4H-SiC (space group P63mc), As on Si's site next to Mg on Si's site, 4H polytype, charge 0, spin 1/2, on the quasi-cubic site of Si and the quasi-cubic site of Si, about C1 symmetry, nucleus: Si with 4 C at 1.87 to 1.89 Å, 1.87 Å from the atom with the most spin by DD-PBE0 on HSE06 geometries (remark: the isotropic part lacks core polarization) -> Si-29 contact hyperfine constant 25.1 MHz, anisotropic ²⁹Si hyperfine constant b (A∥ = a + 2b) 0.35 MHz